Calculated properties

Crystal & Space group & System & Method & Shortest O–O distance [Å] \\
\hline
Ga12Al6O2N13As3 & P31m, #157 & intermediate pair & r2SCAN & 4.901 \\
K3Cd3OCl8 & P1 & middle pair & PBEsol & 3.592 \\